DFT results

## Na6PdSn2 [R-3m]
LDA results
net magnetic moment μ: 0.00 μ_B/atom

## Y₂MnOs₃ [P6₃/mmc, no. 194]
r2SCAN, by a search for non-collinear orders results
M_tot (noncollinear): 0.00 μB per formula unit

## MgZr₄O₄N [I4/m, no. 87], (3 1 0) face
r2SCAN results
vacuum work function: 2.62 eV

## HfMoAl [Amm2, no. 38]
r2SCAN results
theoretical density: 9.55 g/cm3
decomposition energy (negative if stable): 11 meV atom⁻¹
atomization energy per atom: 5.57 eV per atom
total density of states (TDOS) at EF: 0.77 per eV per atom

## Be₄TeO₇ [F4̄3m, no. 216]
HSE06 with spin-orbit coupling where it matters, at 300 K results
n-type DOS effective mass md* at the HSE06 level: 0.34 m₀

## V₅C₂ [C2/c, no. 15]
OFR2 results
net magnetic moment μ: 0.00 μ_B/atom

## Ag7CuMg16Al8Te32 [I-42m]
HSEsol results
computed band gap with SOC: 2.37 eV
theoretical density: 4.57 g/cm3
decomposition energy (negative if stable): 8 meV atom⁻¹

## La₃Cu₂In₃ [Cmcm, no. 63]
r2SCAN+rVV10 results
net magnetic moment μ: 0.00 μ_B/atom

## Ba₅In₂O₂ [C2/m, no. 12]
r2SCAN+rVV10 results
ΔEf: -1.50 eV per atom

## In₂Te [Fmmm, no. 69]
HSE06 results
computed electronic band gap: 0.00 eV

## Nd₂Ti₂O₅Se₂ [I4/mmm, no. 139]
HSE06 results
remark: 4f levels left out
computed electronic band gap: 1.26 eV

## HfNiGe [Pnma, no. 62]
r2SCAN results
computed electronic band gap: 0.00 eV

## CoIn₁₁Mo₁₂O₄₈ [Cm, no. 8]
r2SCAN+U results
V/N: 12.0 Å³/atom

## Co₅Al [P6̄2m, no. 189]
r2SCAN results
maximum magnetic moment on an individual atom: 1.85 μB
μ0M: 1.48 T
magnitude of the spin polarization at the Fermi level: 47 %
min(E_non-FM) − EFM: 102 meV per magnetic atom

## Zn₃InAlO₆ [R3m, no. 160]
r2SCAN results
theoretical density: 5.72 g/cm3
decomposition energy (negative if stable): 34 meV atom⁻¹
atomization energy per atom: 4.53 eV per atom

## Nb₂Fe₃Al [P6₃/mmc, no. 194], (101̄2) face
r2SCAN results
E_surf: 2.68 J m-2